Calculated properties

Crystal, Case, Method, Remark, Result
ruthenium thermal ALD on the Ru(0001) surface by alternating Ru(PF3)5 and HCOOH pulses, "doses: 10 Pa for 2 s then 100 Pa for 10 s, with 5 s purges", a mean-field microkinetic model on rev-vdW-DF2 (worse than guessing on published processes), "this model missed its lab check; no growth of Ru; that may be false, as this functional puts deposition too far uphill", net Ru loading per cycle at T = 100 °C 0.00 atoms/nm²; net Ru loading per cycle at T = 200 °C 0.00 atoms/nm²; net Ru loading per cycle at T = 300 °C 0.00 atoms/nm²; net Ru loading per cycle at T = 400 °C 0.00 atoms/nm²
"thermal ALD of RuSi on Ru/Si-terminated CsCl-type RuSi(110) from RuH2(PF3)4, then SiH3N(CH3)2", "doses: 10 Pa for 2 s then 100 Pa for 10 s, with 5 s purges", a mean-field microkinetic model on r²SCAN+rVV10//rev-vdW-DF2 (worse than guessing on published processes), "this model missed its lab check; growth from the precursor alone may be false; saturation is unsure, as dense layers rebuild the surface; no growth of RuSi, with solid C favoured; that may be false, as this functional puts deposition too far uphill; not yet steady", net Ru loading per cycle at T = 100 °C 0.00 atoms/nm²; net Si loading per cycle at T = 100 °C 0.00 atoms/nm²; net Ru loading per cycle at T = 200 °C 0.00 atoms/nm²; net Si loading per cycle at T = 200 °C 0.0071 atoms/nm²